{"compound": "CsCaP", "space_group": "P4/nmm, no. 129", "method": "mBEEF", "ΔEf [eV per atom]": -0.93}
{"compound": "Ti5Mo4Al", "space_group": "P4/mmm", "method": "r2SCAN-L", "remark": "doubtful: it includes the strain energy of another functional's geometry", "ΔEf [eV per atom]": -0.15}
{"compound": "SrPd2O6", "space_group": "P-31m", "method": "r2SCAN meta-GGA", "remark": "doubtful: two programs disagree under PBEsol", "ΔEf [eV per atom]": -0.96}
{"compound": "Ba2Ir4In3Ga", "space_group": "P-4m2", "method": "PET-OMat-S (machine-learned potential)", "ΔEf [eV per atom]": -0.23}
{"compound": "TiNiGe", "space_group": "P4/nmm, no. 129", "method": "DFT (PBEsol)", "ΔEf [eV per atom]": -0.69}
{"compound": "La4Zn2Al", "space_group": "R-3m", "method": "DFT-LDA", "ΔEf [eV per atom]": -0.19}
{"compound": "ordered Sn0.5Ge0.5Se", "space_group": "P21/c, no. 14", "method": "MACE-MPA-0 (machine-learned potential)", "remark": "doubtful: it includes the strain energy of another functional's geometry", "ΔEf [eV per atom]": -0.33}
{"compound": "In2Ga3P4Sb", "space_group": "R3m, no. 160", "method": "PET-OMat-S (machine-learned potential)", "ΔEf [eV per atom]": -0.24}
{"compound": "HfRuRhIn", "space_group": "P-43m, no. 215", "method": "r2SCAN-L", "remark": "doubtful: it includes the strain energy of another functional's geometry", "ΔEf [eV per atom]": -0.69}
{"compound": "Ir4Rh4Zn4Al3In", "space_group": "P-42m", "method": "PET-OMAD-S (machine-learned potential)", "ΔEf [eV per atom]": -0.57}
{"compound": "KHgBr3", "space_group": "Pm-3m", "method": "r2SCAN meta-GGA", "ΔEf [eV per atom]": -1.16, "lab value": "KHgBr3 (phase not stated): formation enthalpy -1.1405 eV/atom"}
{"compound": "WMoNi2", "space_group": "P4/mmm", "method": "MS2", "ΔEf [eV per atom]": 0.08}
{"compound": "Cu2In3Sb2", "space_group": "C2/m, no. 12", "method": "optB88-vdW", "remark": "doubtful: it includes the strain energy of another functional's geometry", "ΔEf [eV per atom]": 0.15}
{"compound": "Ir2PtAl3", "space_group": "P4/mmm, no. 123", "method": "rev-vdW-DF2", "ΔEf [eV per atom]": -0.94}
{"compound": "Cs2SnCl5Br", "space_group": "I4mm, no. 107", "method": "r2SCAN meta-GGA", "ΔEf [eV per atom]": -1.75}
{"compound": "BeZn2Se2Te", "space_group": "P3m1, no. 156", "method": "DFT (PBEsol)", "ΔEf [eV per atom]": -0.55}
{"compound": "Cu4SiGeS6", "space_group": "P1, no. 1", "method": "PET-OMat-S (machine-learned potential)", "ΔEf [eV per atom]": -0.39}
{"compound": "Cs2Ru4As3P", "space_group": "Amm2, no. 38", "method": "LAK", "remark": "doubtful: it includes the strain energy of another functional's geometry", "ΔEf [eV per atom]": -0.62}
{"compound": "Y2ZnAl", "space_group": "P4/mmm, no. 123", "method": "PET-OMat-S (machine-learned potential)", "ΔEf [eV per atom]": -0.42}
{"compound": "VIr4Co3", "space_group": "I4/mmm", "method": "r2SCAN meta-GGA", "remark": "doubtful", "ΔEf [eV per atom]": -0.17}
{"compound": "TiRuNi2Ge2", "space_group": "P4mm, no. 99", "method": "PET-OMat-S (machine-learned potential)", "ΔEf [eV per atom]": -0.35}
{"compound": "Hf2Ti2MoIr3", "space_group": "I-4m2, no. 119", "method": "SCAN+rVV10", "remark": "doubtful: it includes the strain energy of another functional's geometry", "ΔEf [eV per atom]": -0.94}
{"compound": "Sr4IrAg3", "space_group": "R-3m, no. 166", "method": "DFT-LDA", "ΔEf [eV per atom]": -0.15}
{"compound": "Co2B3", "space_group": "P63/mmc, no. 194", "method": "DFT (PBEsol)", "ΔEf [eV per atom]": -0.20}
{"compound": "ordered Ba0.5Sr0.5Sn2", "space_group": "P2/m, no. 10", "method": "WC", "ΔEf [eV per atom]": -0.65}
{"compound": "Au3In", "space_group": "Pmmn, no. 59", "method": "r2SCAN meta-GGA", "ΔEf [eV per atom]": -0.14}
{"compound": "InGa5AsSb5", "space_group": "P3m1, no. 156", "method": "HSE06 hybrid DFT", "remark": "doubtful: it includes the strain energy of another functional's geometry", "ΔEf [eV per atom]": -0.27}
{"compound": "BaLaPt4", "space_group": "F-43m, no. 216", "method": "optPBE-vdW", "ΔEf [eV per atom]": -0.95}
{"compound": "LaAg2Cd2", "space_group": "I4/mmm, no. 139", "method": "SG4", "ΔEf [eV per atom]": -0.14}
{"compound": "Ga2Al4N3P3", "space_group": "Cm, no. 8", "method": "PBEsol+D3", "remark": "doubtful: it includes the strain energy of another functional's geometry", "ΔEf [eV per atom]": -0.65}
{"compound": "HfAgF6", "space_group": "R-3, no. 148", "method": "r2SCAN meta-GGA", "ΔEf [eV per atom]": -2.99}
{"compound": "C18H10F2N2", "space_group": "P21/c, no. 14", "method": "r2SCAN+D3(BJ)", "ΔEf [eV per atom]": -0.18}